Computed values

rhombohedral Nb-Ru-Ga compound Nb3Ru4Ga (R-3m, no. 166) by r2SCAN meta-GGA -> Ga-site Vzz -0.43 ×10²¹ V/m², ηQ(Ga) 0.00, absolute value of eQV_zz/h at the gallium nucleus 1.79 MHz, frequency of the uppermost Ga NQR line 0.897 MHz
L12 TaIr3 (Pm-3m, no. 221) by r2SCAN meta-GGA -> interband contribution to ε2 at 0.5 eV 4.0, interband contribution to ε2 at 0.75 eV 17, interband contribution to ε2 at 1 eV 25, interband contribution to ε2 at 1.25 eV 34, interband contribution to ε2 at 1.5 eV 24, interband contribution to ε2 at 2 eV 26
CaYCuS3 (Pnma) by r2SCAN meta-GGA -> ΔEf -1.9 eV atom⁻¹
triclinic Pt(PO4)(OH) (P-1, no. 2) by r2SCAN meta-GGA -> electron effective mass me* at 6° from c 1.1 m_e, electron m* at 15° relative to [1−10] 3.0 m_e, electron effective mass at 24° from the normal to the ac plane 6.4 m_e
tetragonal Hf-Mn-Zn compound Hf5MnZn4 (P4/mmm, no. 123) by r2SCAN meta-GGA -> unscreened plasma energy of the conduction electrons 2.54 eV, minimum unscreened ħω_p over polarizations 1.40 eV, first (lowest) plasmon energy 15.90 eV, fraction of incident sunlight absorbed by an opaque specimen 46 %, fraction of daylight transmitted by a 10-nm-thick film 18 %, energy width ΔE of the hyperbolic window 0.00 eV
Rb2Sc2NpTe6 (C2/m) by HSE06 hybrid DFT -> calculated bandgap energy 1.4 eV
orthorhombic palladium gold arsenide (Pd5AuAs2) (Immm, no. 71) by r2SCAN meta-GGA -> bulk modulus K 145 GPa
CaMg3Al8 (P3m1) by r2SCAN meta-GGA -> reflectance at a wavelength of 450 nm 79 %, reflectance at a wavelength of 550 nm 78 %, reflectance at a wavelength of 633 nm 78 %, reflectance at a wavelength of 650 nm 78 %